{"compound": "monoclinic HfO2", "space_group": "P21/c", "system": "Ta on Hf's site next to Y on Hf's site, in its lowest form at each charge", "method": "r2SCAN meta-GGA", "remark": "not checked against measurements", "charge-state -1 relaxation volume, Fermi level pinned to the valence band edge [Å^3]": 6.1, "relaxation volume for q = -1, EF at the CBM [Å^3]": 5.2}